According to HSE06 hybrid DFT, a GaZnPdRh(110) slab (P4mm) (d_slab = 10.7 Å) has a theoretical band-gap energy of 0.00 eV.
At the MS1 level, Zn2HfSc (P4/mmm) shows a theoretical band-gap energy of 0.00 eV.